First-principles data

crystal & space group & functional & calculated E$_{gap}$ [eV] & expt. \\
\hline
Sc$_2$Ir$_3$Si$_5$ & C2/c & r2SCAN & 0.0 & - \\
rock-salt LiF & - & r²SCAN+rVV10 & 10.4 & band gap 13.6 eV (direct) \\
BaSb2O4 & Pbcn & HSE06 & 2.9 & - \\
ThPO$_3$F$_3$ & Pc & HSE06 & 7.1 & - \\
Cu$_3$BrCl$_2$ & I4/mmm & HSE06 & 2.1 & - \\
Y$_3$Mn$_2$As$_2$F$_7$ & Immm & r²SCAN+U & 1.8 & - \\
MoSI & F-43m & HSE06 with spin-orbit coupling & 1.7 & - \\
ScHS & P6$_3$/mmc & an optimally tuned hybrid & 1.9 & - \\
trigonal B₅CuScTi₂ & P-3m1, no. 164 & r2SCAN & 0.0 & - \\
Rb$_2$MnCl$_6$ & Fm$\bar{3}$m & HSE06 & 2.1 & - \\
Li$_6$CoAl$_3$ & P4mm & PBE & 0.0 & - \\
YbTaO4 & P2/c & HSE06 & 4.6 & - \\